Calculated properties

1. Si₂N₂O on a Si(001) substrate, Si dangling bond (backed by three Si, a centre of the Pb family) with N in place of the Si near the interface, depth in Si = 0.9 Å, relative to interface 1: HSE (remark: one site in one model) net magnetic moment (spin only) in charge state -2 0.00 μ_B, distance from the N atom to its nearest bonded neighbor, Si, in the -2 charge state 1.661 Å, intrinsic atomic orbital (IAO) partial charge of N in charge state -2 -1.11 e
2. missing aluminum atom near the interface of Al₀.₅Ga₀.₅N coherently grown on GaN(0001), 1.6 Å into Al₀.₅Ga₀.₅N from interface 1, Ga-face (0001) GaN against Al₀.₅Ga₀.₅N, site bonded to 4 N: HSE (remark: one site in one model) net magnetic moment (spin only) in charge state 0 3 μ_B, closest N–N distance across the vacancy at charge 0 3.41 Å, largest atomic Hirshfeld spin population, on N, charge state 0 0.63 μ_B
3. hydrogen interstitial (H_i) in the vicinity of the Al₂O₃–4H-SiC(0001) interface, 0.4 Å into the amorphous Al₂O₃ from interface 2, the C face, (0001̄), of 4H-SiC against Al₂O₃, bonded to 1 C at charge +1, bonded to 1 C at charge -1: HSE (remark: one site in one model) net magnetic moment (spin only) in charge state +1 0.00 μ_B, distance from the H atom to its nearest bonded neighbor, C, in the +1 charge state 1.086 Å, intrinsic atomic orbital (IAO) partial charge of H in charge state +1 0.17 e
4. single Si vacancy in the near-interface region of Al₂O₃ on (001)-oriented Si, 8.6 Å into the Si from interface 2, the lower (001) face of Si against Al2O3, at a site bonded to 4 Si: HSE (remark: one site in one model) net magnetic moment (spin only) in charge state +1 1 μ_B, closest Si–Si distance across the vacancy at charge +1 3.14 Å, largest atomic Hirshfeld spin population, on Si, charge state +1 0.48 μ_B
5. ordinary Si-Si bond with one extra Cl, near the interface of Si₄O₅N₂ with Si(001), depth in Si = 1.0 Å, relative to interface 1: HSE (remark: one site in one model; the passivant doesn't stay bonded at the defect) net magnetic moment (spin only) in charge state -1 0.00 μ_B, intrinsic atomic orbital (IAO) partial charge of Cl in charge state -1 -0.54 e
6. C on O's site with added H near the interface of amorphous SiO2 on amorphous InGaZnO4, 2.2 Å into the amorphous InGaZnO4 from interface 2: HSE (remark: one site in one model; the passivant doesn't stay bonded at the defect) net magnetic moment (spin only) in charge state +4 1 μ_B, largest atomic Hirshfeld spin population, on O, charge state +4 0.28 μ_B
7. O vacancy in the vicinity of the a-HfO₂/a-La₂O₃ interface, interface 2, depth 2.2 Å into a-HfO₂, 4 hafnium neighbors: HSE (remark: one site in one model) net magnetic moment (spin only) in charge state 0 0.00 μ_B, closest Hf–Hf distance across the vacancy at charge 0 3.22 Å
8. extra N atom at an interstitial site near the SiO₂/Si₃N₄ interface, 5.9 Å from interface 1 in a-Si₃N₄, bonded to 3 Si for q = +1 and to 3 Si for q = -1: HSE (remark: one site in one model) net magnetic moment (spin only) in charge state -1 0.00 μ_B, distance from the N atom to its nearest bonded neighbor, Si, in the -1 charge state 1.660 Å, intrinsic atomic orbital (IAO) partial charge of N in charge state -1 -1.13 e